DFT results

Calculations on CuGaGe3 (space group P3121) with DFT-r2SCAN (remark: doubtful) yield a mixing energy relative to CuGe4 and CuGa4 in the P3121 structure of -7.788 meV per atom.
Calculations on Cu3Ga8Ge4 (space group C2) with DFT-HSE06 (remark: doubtful: it includes the strain energy of another functional's geometry) yield a mixing energy relative to CuGe4 and CuGa4 in the P3121 structure of -38.70 meV per atom.